HISS run on monoclinic HfO2 (space group P21/c), interstitial H next to interstitial O, net spin 1 μB at charge -2 and 0 μB at charge -3, in a metastable form at charge -3 (remark: one charge is never the lowest (negative U); the pair isn't bound at some charges; such values missed their lab check) finished: relaxation energy (charge -2, from the geometry of charge -3) = 2.97 eV
rev-vdW-DF2//r²SCAN+rVV10 run on (101) surface of α-cristobalite SiO2 with 4.9 Q³ silanols per nm², reaction O-GaEt2* + H → O-GaEt(CH2CH2)* + H2 (hydrogen abstraction by a radical; following O-H* + GaEt3 → O-GaEt2* + C2H6; the grafted Ga is bonded to one O and one OH of the surface), 1.63 nm² cell (remark: not checked against measurements) finished: activation barrier (from the adsorbed state) = 0.03 eV, transition-state energy (relative to the separated reactants) = 0.01 eV, reverse barrier (from the adsorbed products) = 0.46 eV, overall barrier (largest rise from any state to a later one, desorption included) = 0.03 eV